First-principles data

## hafnium tantalum zirconium silicide (HfTaZr2Si4) (space group Pmmm, #47)
RPBE results
electronic density of states near the Fermi level (within about 0.2 eV): 0.507 states/eV per atom

## In5NAs4 (space group R3m)
PBEsol results
electronic density of states near the Fermi level (within about 0.2 eV): 0.097 states/eV per atom

## Heusler Co2VSi, using the Co2FeSi cell parameters
r2SCAN results
electronic density of states near the Fermi level (within about 0.2 eV): 0.613 states/eV per atom
average electron speed at the Fermi level: 2.546 10⁵ m/s
spin polarization near E_F: 99.62 %
largest local spin magnetic moment μ_spin: 1.192 μB

## ZrTi3Si3Ge (space group Pm, #6), ε_biax = +0.75% in the (010) plane
PW91 results
electronic density of states near the Fermi level (within about 0.2 eV): 0.313 states/eV per atom

## intermetallic PdHgPb4 (space group I422, #97), uniaxial strain ∥ [001]: +2%, transverse dimensions constant
r2SCAN results
electronic density of states near the Fermi level (within about 0.2 eV): 0.399 states/eV per atom
energy difference ΔE with respect to the unstrained lattice: 2.499 meV/atom
tension-positive uniaxial stress: 1.546 GPa

## HfSeTe, 2D form, +2.4% in-plane biaxial strain
PBEsol results
electronic density of states near the Fermi level (within about 0.2 eV): 0.145 states/eV per atom
energy difference ΔE with respect to the unstrained lattice: 8.689 meV/atom
average in-plane stress σ_2D (+ tensile, − compressive): 1.471 N/m

## intermetallic CuAl3 (space group Pm-3m, #221)
PBE+D3(BJ) results
electronic density of states near the Fermi level (within about 0.2 eV): 0.351 states/eV per atom
E − E(P-3m1): -8.05 meV/atom

## intermetallic Ir3Pt (space group Pm-3m, #221)
rVV10 results
electronic density of states near the Fermi level (within about 0.2 eV): 1.430 states/eV per atom
Hill-averaged shear modulus G_H: 152.3 GPa
VRH-averaged elastic modulus E: 389.2 GPa
elastic constant C11: 453.6 GPa
elastic constant C12: 211.8 GPa
elastic constant C44: 177.7 GPa